Simulation summary

r2SCAN ΔSCF on r2SCAN+rVV10 geometries run on bare Ru(0001) slab, surface Ru atom (bonded to 9 Ru, and to S of the adsorbate; level with the adsorbate-free surface's top heavy atom; one of 2 alike) beside reacted MeSH (split into CH3S (on Ru) and H (on Ru)), coverage 0.99 per nm² (remark: its lab check passed, but had no case like this; other products may be lower) finished: Fermi-referenced Ru 3d5/2 XPS binding energy calibrated to a single measured peak = 279.72 eV, Ru 3d5/2 binding energy shift relative to the substrate peak = -0.27 eV, ΔBE_initial(Ru 3d5/2) vs. substrate peak = -0.25 eV, Ru 3d5/2 final-state shift vs. the substrate line = -0.02 eV